compound  functional  result
Ru grain boundary on (21-30) with its tightly packed Ru atom replaced by S  PET-MAD (a learned potential)  segregation energy normalized by the number of defects -1.65 eV; γGB 0.642 J m-2; grain boundary expansion 0.548 Å
Σ5(210) grain boundary in Cu with S in hole 1 and its tight atom taken out, in a 2-fold cell  PET-MAD (a learned potential)  segregation energy normalized by the number of defects -0.409 eV; grain boundary expansion 1.04 Å
a Σ9(114) grain boundary in Mo with S for its tight atom  PET-MAD (a learned potential)  segregation energy normalized by the number of defects -2.24 eV; grain boundary expansion 0.596 Å
Cu Σ11(113) GB (2× cell) + Si_Cu (loose site) + vacancy (tight site)  PET-MAD (a learned potential)  segregation energy normalized by the number of defects -0.21 eV; γGB 0.927 J m-2; grain boundary expansion 1.01 Å
Ru grain boundary on (10-13) with interstitial hole 1 occupied by O  PET-MAD (a learned potential)  segregation energy normalized by the number of defects -0.764 eV; γGB 0.0736 J m-2; grain boundary expansion 0.285 Å
Σ3(111) molybdenum grain boundary with carbon in interstice 1, oxygen in interstice 3 and another oxygen atom replacing the host atom at the tight site  PET-MAD (a learned potential)  segregation energy normalized by the number of defects -1.43 eV; grain boundary expansion 1.34 Å
Σ7 (111) twist grain boundary in Cu with vacancies at both its most open site and its most crowded site  PET-MAD (a learned potential, grain ang: 16, relaxed ang: 11)  segregation energy normalized by the number of defects -0.357 eV; γGB 1.06 J m-2; grain boundary expansion 0.461 Å
C-doped Cu Σ11(113) GB (interstitial site 1 plus loose substitutional site, 3× cell)  PET-MAD (a learned potential)  segregation energy normalized by the number of defects -0.78 eV; γGB -0.443 J m-2; grain boundary expansion 0.531 Å
Σ = 7 (123) tungsten grain boundary with one oxygen solute atom on its most spacious substitutional site  r²SCAN  segregation energy normalized by the number of defects -3.78 eV; grain boundary expansion 0.581 Å
a Σ9(114) grain boundary in Mo with O for its roomy atom  LDA (Quantum ESPRESSO, on a learned potential's structure)  segregation energy normalized by the number of defects -2.47 eV; γGB 0.196 J m-2
(11-22) ruthenium grain boundary with the atom at the spacious site removed  r²SCAN  segregation energy normalized by the number of defects -0.224 eV; γGB 2.53 J m-2; grain boundary expansion 0.578 Å; grain boundary specific resistivity 0.6335 fΩ m²
Ru (10-11) GB with C at both interstitial site 1 and the small-volume substitutional site  PET-MAD (a learned potential)  segregation energy normalized by the number of defects -0.224 eV; γGB -0.147 J m-2; grain boundary expansion 0.962 Å